Calculated properties

According to HSE06 + one-dimensional multiphonon theory, a complex of substitutional oxygen on the arsenic site and the gallium vacancy in zincblende gallium(III) arsenide [F-43m] (N↑ − N↓ equivalent to 1 μB at q = -1 and 0 μB at q = -2) (remark: other routes probably dominate; such values missed their lab check badly, and real capture can be far faster) has a direct multiphonon capture cross-section at 300 K (electron capture at charge -1) of 5.3e-22 cm², a direct multiphonon capture cross-section at 450 K (electron capture at charge -1) of 1.2e-20 cm², a direct multiphonon capture coefficient at 300 K (electron capture at charge -1) of 2.5e-14 cm³/s and an activation energy of the capture cross-section near 300 K (electron capture at charge -1) of 0.23 eV.
According to LAK ΔSCF on r2SCAN geometries, an In atom (neighbours O at 2.11, 2.13, 2.17 and 2.23 Å; H at 1.79 Å; nearest metal Zn at 3.02 Å; 1.79 Å from the defect) at an O vacancy with one H 2.3 Å away (charge -1; as H on metal; the missing O was bonded to 3 In and 1 Ga; the metals nearest to the vacant site are In at 1.9 Å, In at 1.9 Å, Ga at 2.1 Å, In at 2.6 Å and Ga at 3.6 Å) in amorphous-phase InGaZnO4 (remark: not checked against measurements; a learned potential made the glass; it may ionize in a larger cell; metals trap two of the electrons, and in HSE06 such forms are almost never as stable as charge +1; without the cell's charged background, about 0.2 eV higher per unit of positive charge) has a core-level In 3d binding-energy shift (relative to its element's mean in the defect-free film) of 0.23 eV.
At the harmonic transition-state theory on RPBE//rev-vdW-DF2 level, Al(CH3)3Cl_ads + NiCl_ads → Al(CH3)2Cl_ads + Ni(CH3)Cl_ads over Ni(111) (remark: a bond is so stretched that an adsorbate may be little more than its pieces; the path may rise further; the path may not begin at the reactant's pose; only an estimate, as no saddle converged) shows a log10 of the forward rate constant in s⁻¹ (200 °C, per site at unit coverages) of 8.8, a log10 of the forward rate constant in s⁻¹ (300 °C, per site at unit coverages) of 9.4 and a log10 of the forward rate constant in s⁻¹ (400 °C, per site at unit coverages) of 9.8.
According to HSE06 ΔSCF on r2SCAN geometries, a complex of substitutional fluorine on the oxygen site and substitutional fluorine on the oxygen site in periclase (magnesia) (charge 0, atom: Mg with 5 O at 2.07 to 2.14 Å and 1 F at 2.09 Å, 2.1 Å from the defect) (remark: such values missed their lab check, which had only other elements; the frozen core may make Mg's shifts 10 to 20% too large) has a core-level Mg 2p binding-energy shift (relative to the perfect crystal) of 0.06 eV.